DFT results

1. SnTc2F8 [C2/m, #12]: r2SCAN+rVV10 nearest neighbours (Tc–F) 1.92 Å, nearest neighbours (Sn–F) 2.44 Å
2. YNi4Pt [Cmmm, #65]: r²SCAN nearest neighbours (Ni–Ni) 2.39 Å, nearest neighbours (Ni–Pt) 2.54 Å, nearest neighbours (Y–Ni) 2.84 Å